{"formula": "substitutional Br at the Mo site 1.7 Å below the Si-terminated (10-11) surface of hexagonal MoSi2", "case": "structural relaxation displaces bromine from the site", "xc": "r²SCAN+rVV10 on rescaled rev-vdW-DF2 geometries", "remark": "the same calculation in rev-vdW-DF2 missed its lab check on pure metals; a host atom moved far off its site; metastable, as a structure with a displaced host atom lies lower", "substitution energy (Br taken from gaseous HBr minus ½ H2, Mo returned to solid Mo) [eV]": 1.80}
{"formula": "cubic Al3GaP4", "sg": "No. 215", "case": "tungsten incorporated on the gallium sublattice, ordered alloy, elemental reference states for all atomic chemical potentials", "xc": "r²SCAN with HSE06 band edges", "remark": "not checked against measurements", "formation energy with Fermi level in mid gap [eV]": 3.08, "most stable charge with Fermi level in mid gap [e]": 1}
{"formula": "Ru(C6H6)(chd) adsorbed on Al-terminated RuAl(100) precovered with 1.9 CH3CH(CH2)CH3 per nm²", "case": "1.61 nm² cell, chd: 1,3-cyclohexadiene", "xc": "optB88-vdW//rev-vdW-DF2", "remark": "the same calculation in rev-vdW-DF2 missed its lab check on clean surfaces; it binds differently on the clean surface", "change in adsorption energy from the clean surface (positive if weaker) [eV]": -0.23}
{"formula": "amorphous HfO2 with 6.7 OH per nm²", "case": "etch step *Hf + *OH + HF(g) + HF(g) → *Hf-F + HF(g) + H2O(g) (HF turning OH into H2O, with a second HF as the proton's relay), 1.19 nm² cell", "xc": "RPBE//r²SCAN+rVV10", "remark": "not checked against measurements; a better way to the gas may need less; no saddle was found; one patch of a glass that a learned potential made; the barrier from the intact adsorbed state is unknown", "overall barrier (largest rise from any state to a later one, desorption included) [eV]": 0.83}
{"formula": "O-covered Ir(111) (0.25 ML, fcc sites, 2×2)", "case": "Cl atom (bonded to S; one of 2 alike) of intact adsorbed SOCl2, adsorbed at an areal density of 0.98/nm²", "xc": "r²SCAN+rVV10", "remark": "at best metastable, as a reacted form is lower", "bond length Cl-S [Å]": 2.10, "height above the adsorbate-free surface's top heavy atom [Å]": 2.0}
{"formula": "Ga2O3 (amorphous)", "case": "O atom (bonded to 3 Ga; 3.02 Å from the defect) at interstitial H (charge -1; as H on metal; nearest metals Ga at 1.6 Å, Ga at 1.8 Å, Ga at 3.3 Å, Ga at 3.3 Å and Ga at 3.4 Å)", "xc": "HSE06 on r²SCAN geometries", "remark": "such values missed their lab check; a learned potential made the glass; usually not the lowest form at this charge", "quadrupole coupling C_Q of ¹⁷O [MHz]": 5.77}
{"formula": "α-Ga2O3 (R-3c) doped with Cl on 4.17% of the O sites (2.6×10²¹ cm⁻³)", "case": "periodic array of neutral dopants, at the undoped r2SCAN lattice, site symmetry 2", "xc": "r2SCAN meta-GGA", "remark": "not checked against measurements", "mean nearest-neighbor distance of Cl [Å]": 2.265, "shortest nearest-neighbor distance of Cl [Å]": 2.188, "longest nearest-neighbor distance of Cl [Å]": 2.342, "displacement of Cl from the lattice site [Å]": 0.18, "mean nearest-neighbor distance of the replaced atom in the undoped host [Å]": 1.999}
{"formula": "aqueous cleavage of the Si-Si bond of SiH3-SiH3 (a cluster model of silicon) by F⁻", "case": "2 additional explicit H₂O, etchant at 1 mol L⁻¹, associative reaction path", "xc": "LC-ωPBE-D3(BJ)/SMD//B3LYP-D4", "remark": "this method missed its lab check", "Gibbs energy of the product complex relative to the separated reactants (25 °C) [kJ/mol]": -34.3}
{"formula": "the reaction AlCl2F* → AlCl2* + F* on Al-terminated Ni2Al3(10-11)", "xc": "optB88-vdW//rev-vdW-DF2", "remark": "this method puts whole depositions too far uphill", "reaction energy (each species adsorbed separately) [eV]": 0.33}
{"formula": "a free-standing (100) film of 6 cation layers cut from polar orthorhombic (Pca21) Hf0.5Zr0.5O2", "case": "polar axis c, Hf and Zr in alternate planes, 1×2 cell, bare, doped with 1 Y for Hf and 1 interstitial H per 51 Å² cell, dopants in the second cation layer at the face with the lower vacuum level before doping", "xc": "r²SCAN on r²SCAN+rVV10 geometries", "remark": "the same calculation in r2SCAN+rVV10 missed its lab check; includes a move of the H to the surface; the doped film is only metastable with the dopants in the middle", "segregation energy from the film's middle (negative if favorable) [eV per Y]": -1.093}
{"formula": "cubic Al4AsSb3", "sg": "No. 215", "case": "carbon incorporated on the antimony sublattice, ordered phase of the alloy", "xc": "HSE06 hybrid DFT", "distance from the C atom to its nearest neighbour, Al (charge -1) [Å]": 2.03, "displacement of the C atom from the lattice site (charge -1) [Å]": 0.02}
{"formula": "amorphous In-Ga-Zn oxide (In:Ga:Zn = 5:1:3)", "case": "O atom (bonded to 3 In and 1 Zn; to 4 In without the defect; 2.65 Å from the defect) at an O vacancy holding one H (charge -1; as H on metal; the missing O was bonded to 2 In and 2 Zn; nearest metals Zn at 1.7 Å, Zn at 2.0 Å, In at 2.3 Å, In at 2.4 Å and Ga at 3.5 Å)", "xc": "r2SCAN meta-GGA", "remark": "not checked against measurements; a learned potential made the glass; it may ionize in a larger cell; metals trap two of the electrons, and in HSE06 such forms are almost never as stable as charge +1; without the cell's charged background, about 0.2 eV higher per unit of positive charge; with the core hole its sign may differ", "initial-state O 1s binding-energy shift (relative to its element's mean in the defect-free film) [eV]": 0.04, "initial-state O 1s binding-energy shift (relative to the same atom without the defect) [eV]": 0.01}